[optB88-vdW//rev-vdW-DF2] the reaction Rh(CH2CHCH2)3* → Rh(CH2CHCH2)2* + CH2CHCH2* on Rh(111) precovered with 5.7 NH per nm², 1.57 nm² cell (remark: the same calculation in rev-vdW-DF2 missed its lab check on clean surfaces' barriers; any barrier to entering the layer is left out; no saddle, and the path may rise further): energy of the proposed path's top relative to the gas-phase reactant = -0.01 eV
[r2SCAN+rVV10//rev-vdW-DF2] the reaction Mo(CH2CHCH2)Cp(CO)2* → Mo(CH2CHCH2)Cp(CO)* + CO* on Mo(110) precovered with 11.4 H per nm², 1.75 nm² cell (remark: the same calculation in rev-vdW-DF2 missed its lab check on clean surfaces' barriers; no saddle, as the path falls straight to the products): energy of the proposed path's top relative to the gas-phase reactant = -3.62 eV